DFT results

Crystal  Symmetry  System  Method  Remark  Result
TaI2Cl3  #2  vacant I site, 2i site at (0.5, 0.61, 0.35)  DD-RSH-CAM  further charges may be stable  transition level above valence band (+1/0) 1.82 eV; transition level below conduction band (+1/0) 1.51 eV; transition level above valence band (0/-1) 2.82 eV; transition level below conduction band (0/-1) 0.52 eV
(001)-oriented Ta4ScB6 surface  #65  terminated by half a layer of Ta2B4 over ScTa2B2  r2SCAN  -  outer atoms move out from slab middle (Ta) -0.12 Å
SnCuEr3S7  #173  vacant Cu site  DD-RSH-CAM  4f levels left out  transition level above valence band (+1/-1) 0.81 eV; transition level below conduction band (+1/-1) 2.07 eV
ZnTi0.375Ge0.625O3  R-3  random alloy  HSE06  -  theoretical band gap 4.8 eV
(110)-oriented Ga2CuAgSe4 surface  #82  terminated by AgGaSe2 over Se, from the bulk band edges  r2SCAN  -  ionization energy 5.3 eV
(110)-oriented full-Heusler InNi2Sc surface  -  terminated by InNi2Sc over InNi2Sc  r2SCAN  -  outer atoms move out from slab middle (Sc) 0.01 Å; outer atoms move out from slab middle (Ni) -0.20 Å; outer atoms move out from slab middle (In) 0.14 Å
CuPd2Te6  P-31m  -  r2SCAN+rVV10  -  layer thickness between outermost nuclei 3.02 Å; layer strain when freed -5.2 %; layer spacing in the crystal 5.14 Å; shortest contact between layers 3.32 Å
TiSiO4 (titanium orthosilicate)  #216  substitutional Nb impurity at the Ti site  r2SCAN with HSE06 band edges  further charges may be stable  unpaired electrons (charge +1) 0.00; unpaired electrons (charge 0) 1
(100)-oriented Nb8BaO14 surface  #55  terminated by 3 O over O, from the bulk band edges  r2SCAN  -  ionization energy 5.5 eV
Y2Mn2Si2C  C2/m  -  r2SCAN  -  formation energy -0.7 eV/atom
ZnO (zinc(II) oxide)  -  substitutional Y impurity at the Zn site  r2SCAN with HSE06 band edges  further charges may be stable  transition level below conduction band (+1/0) 0.03 eV
Ti3TaC4  Cmmm  (201) surface, ending in Ti3TaC4 over Ti3TaC4  r2SCAN  -  surface energy 1.7 J/m2
HgCu2GeSe2S2  #5  interstitial H atom, in the growth environment that most promotes this defect  r2SCAN with HSE06 band edges  -  formation energy with Fermi level at valence band top (charge +1) 0.90 eV; formation energy with Fermi level at valence band top (charge 0) 1.66 eV
HfO2 (hafnium dioxide)  #29  Ta–Y complex (Ta_{Hf}–Y_{Hf})  r2SCAN  some electrons of Ta_Hf–Y_Hf(-4) may be the host's own; some electrons of Ta_Hf–Y_Hf(-5) may be the host's own; Ta_Hf–Y_Hf(-5) may not be converged  transition level above valence band (-4/-5) 4.86 eV
Ac3Si2S8I  #15  substitutional F impurity at the S site, Wyckoff position 8f (0.07, 0.15, 0.54), at the chemical potential limit most favorable to the defect  r2SCAN+rVV10 with HSE06 band edges  -  formation energy with Fermi level at valence band top (charge +1) -1.03 eV; formation energy with Fermi level at valence band top (charge -1) 4.50 eV
GaNb3C  #63  dilute substitutional B impurity at the C site  r2SCAN  with a chemical potential of -1.79 eV for the replaced atom  heat of solution from its element -1.33 eV
Mg2SeS  #156  vacant Se site, in the growth environment that most promotes this defect  r2SCAN with HSE06 band edges  -  formation energy with Fermi level in mid gap 1.21 eV
BaAl2Se4  P4/nbm  (110) surface, ending in half a plane of Ba over Se, from the bulk band edges  r2SCAN+rVV10  -  ionization energy 4.3 eV
Bi2Se3O10  #15  substitutional F impurity at the O site, 8f site at (0.21, 0.4, 0.02)  r2SCAN with HSE06 band edges  -  unpaired electrons (charge +1) 0.00; unpaired electrons (charge 0) 1; unpaired electrons (charge -1) 0.00
(010)-oriented Zr2CuNaF11 surface  #2  terminated by F over F, from the bulk band edges  HSE06  -  ionization energy 10.5 eV
Hf2ON2  #1  substitutional F impurity at the O site, Wyckoff position 1a (0.52, 0.99, 0.7)  r2SCAN with HSE06 band edges  -  transition level above valence band (+1/0) 3.15 eV; transition level below conduction band (+1/0) 0.02 eV
CaSn(BO3)2  R-3  neutral Ca vacancy, Ca-rich  r2SCAN  -  formation energy 12.0 eV
Ta3Bi7O18  #1  substitutional Cl impurity at the O site, Wyckoff position 1a (0.12, 0.51, 0.43)  r2SCAN with HSE06 band edges  -  transition level above valence band (+1/0) 3.02 eV; transition level below conduction band (+1/0) 0.65 eV
Zn2OS  #122  substitutional F impurity at the O site  HSE06  -  transition level above valence band (+1/0) 2.53 eV; transition level below conduction band (+1/0) 0.03 eV